DFT results

Q: What does rVV10 give for Al₃As₃Si₃Se₂S [P31m] (remark: doubtful)?
A: The effective mass of electrons is 0.45 m_e.

Q: What does HSE give for CaBi₂HfO₆ [R3] (-3.6% biaxial strain in (0001), no Poisson relaxation) (remark: doubtful: two programs disagree under PBEsol)?
A: The elastic strain energy is 28.39 meV/atom.

Task: estimate the rVV10 result for beta-KrF2 [P42/mnm] (at 1.5 GPa) (remark: without LO-TO splitting).
Answer: highest Γ-point phonon frequency 502 cm⁻¹

Task: estimate the HSE result for AlInGa2Sb3As [Cm].
Answer: ρ 5.200 g/cc, ⟨dNN⟩ 2.576 Å, lattice parameter a 8.677 Å, b 8.664 Å, length of lattice vector c 7.493 Å and lattice parameter β (conventional cell) 125.1 degrees

Q: What does r2SCAN+rVV10 give for ZrPt2S2Te4 [P3m1]?
A: The lattice parameter a is 3.843 Å, the length of lattice vector c is 17.04 Å, the ρ is 8.047 g/cc, the ⟨dNN⟩ is 2.668 Å, the shortest Te nearest-neighbour distance is 2.647 Å and the d_max from Te to its first coordination shell is 2.882 Å.

Task: estimate the GGA-PBEsol result for NbZrTi₂N₄ [Pmm2] (same cell size and shape as HfZrTi₂N₄).
Answer: computed band gap Eg 0.0 eV

Q: What does r²SCAN give for TaNbCu₃In₃ [P4mm]?
A: The ρ is 9.813 g/cc, the ⟨dNN⟩ is 2.663 Å, the lattice parameter a is 4.100 Å, the length of lattice vector c is 8.144 Å and the average distance from the In site to its 12 nearest neighbors is 3.039 Å.

Task: estimate the DFT-LDA result for Y₂TeSeF₂ [C2/m] ((010) plane strained biaxially by +1%).
Answer: elastic strain energy 2.010 meV/atom and half-trace of the in-plane stress tensor (compression negative) 1.450 GPa

Q: What does HSE give for LaCo2As2 [Fmmm]?
A: The computed band gap Eg is 0.0 eV.

Task: estimate the GGA-PBEsol result for ZnAl2S4 [P-42m].
Answer: computed band gap Eg 2.9 eV
Measurements on ZnAl2S4 (spinel, Fd-3m) find a band gap of 3.42 eV.

Task: estimate the r²SCAN result for Li₂LuYSe₄ [P2/m].
Answer: ρ 5.433 g/cc, ⟨dNN⟩ 2.819 Å, lattice parameter a 6.882 Å, b 4.021 Å, length of lattice vector c 6.963 Å and lattice parameter β (conventional cell) 109.7 degrees

Task: estimate the HSE result for AgIn [P1̄] (remark: doubtful).
Answer: average Fermi velocity 10.83 10⁵ m/s

Task: estimate the r²SCAN result for Mg₂Hg₂S₃Se [R3m] (-3% biaxial strain in (112̄0), no Poisson relaxation).
Answer: minimum optical phonon frequency ω_min at the Γ point (imaginary modes negative) 14.20 cm⁻¹

Task: estimate the PET-OMat-S (machine-learned potential) result for Mg₃SnSe₄ [P4/mmm] (remark: without LO-TO splitting).
Answer: highest Γ-point phonon frequency 248 cm⁻¹

Q: What does HSE give for ScTiCu4In2 [P4/mmm]?
A: The ΔHf is -0.3 eV per atom.

Task: estimate the LAK result for PbP₂Te₄ [R3̄m].
Answer: hole effective mass mh* harmonically averaged over directions 0.249 m_e